Computed values

## CsMnFeN2 (Cmme)
r2SCAN meta-GGA results
ρ: 5.53 g/cm3
decomposition energy ΔE$_d$ (compound minus competing phases): 19 meV per atom
atomization energy per atom: 3.95 eV per atom

## AgHgGaSe$_3$ (silver mercury gallium selenide) (C222$_1$, no. 20)
r2SCAN meta-GGA results
ρ: 6.55 g/cm3
decomposition energy ΔE$_d$ (compound minus competing phases): 3 meV per atom
atomization energy per atom: 2.73 eV per atom

## NiPtO$_2$ (nickel platinum oxide) (P6$_3$/mmc, no. 194)
r2SCAN meta-GGA results
ρ: 11.15 g/cm3
atomization energy per atom: 4.93 eV per atom
N(E$_F$): 0.427 per eV per atom

## La2MnMoO6 (P21/c)
r²SCAN+U results
ρ: 6.56 g/cm3
decomposition energy ΔE$_d$ (compound minus competing phases): 8 meV per atom

## double perovskite Sr$_2$NiReO$_6$
r²SCAN+U results
ρ: 7.03 g/cm3
decomposition energy ΔE$_d$ (compound minus competing phases): 8 meV per atom
N(E$_F$): 0.39 per eV per atom

## Sr2MgWO6 (I4/m)
r2SCAN meta-GGA results
ρ: 6.44 g/cm3
decomposition energy ΔE$_d$ (compound minus competing phases): -55 meV per atom
atomization energy per atom: 6.05 eV per atom

## V6NiGa (Pm-3)
r²SCAN+rVV10 results
ρ: 7.01 g/cm3
atomization energy per atom: 4.89 eV per atom
N(E$_F$): 1.06 per eV per atom

## Bi2SeS (P3m1)
r²SCAN+rVV10 results
ρ: 7.62 g/cm3
decomposition energy ΔE$_d$ (compound minus competing phases): 18 meV per atom
atomization energy per atom: 3.07 eV per atom
N(E$_F$): 0.057 per eV per atom

## Na2CaSb2 (P4/mbm)
r²SCAN+rVV10 results
ρ: 3.55 g/cm3
decomposition energy ΔE$_d$ (compound minus competing phases): 136 meV per atom
atomization energy per atom: 2.63 eV per atom

## Ti-Co-Ga compound Ti$_2$CoGa$_8$ (P4/mmm, no. 123)
r2SCAN meta-GGA results
ρ: 7.13 g/cm3
decomposition energy ΔE$_d$ (compound minus competing phases): 22 meV per atom
atomization energy per atom: 3.67 eV per atom
N(E$_F$): 0.36 per eV per atom

## rock-salt barium monoselenide (Fm$\bar{3}$m, no. 225)
r²SCAN+rVV10 results
ρ: 4.98 g/cm3
decomposition energy ΔE$_d$ (compound minus competing phases): -340 meV per atom
atomization energy per atom: 4.86 eV per atom
experiment: density = 5.02 g/cm³ (cubic, 298 K), cohesive energy = 186 kcal/mol (six-coordinate structure)

## RbPt$_2$Te$_3$ (rubidium platinum telluride) (R$\bar{3}$m, no. 166)
r²SCAN+rVV10 results
ρ: 7.75 g/cm3
decomposition energy ΔE$_d$ (compound minus competing phases): -24 meV per atom
atomization energy per atom: 4.08 eV per atom

## CaRu3Ge2 (P6/mmm)
r2SCAN meta-GGA results
ρ: 7.90 g/cm3
decomposition energy ΔE$_d$ (compound minus competing phases): 197 meV per atom
atomization energy per atom: 5.06 eV per atom
N(E$_F$): 0.77 per eV per atom

## α-lithium metaborate
r2SCAN meta-GGA results
ρ: 2.24 g/cm3
atomization energy per atom: 5.91 eV per atom
experiment: density = 2.18 g/cm³

## ScVFe$_4$Si$_4$ (scandium vanadium iron silicide) (Pmc2$_1$, no. 26)
r2SCAN meta-GGA results
ρ: 5.69 g/cm3
decomposition energy ΔE$_d$ (compound minus competing phases): 30 meV per atom
atomization energy per atom: 5.04 eV per atom
N(E$_F$): 0.33 per eV per atom

## AsCl$_5$ (arsenic(V) chloride) (R$\bar{3}$m, no. 166)
r²SCAN+D4 results
ρ: 2.31 g/cm3
decomposition energy ΔE$_d$ (compound minus competing phases): 66 meV per atom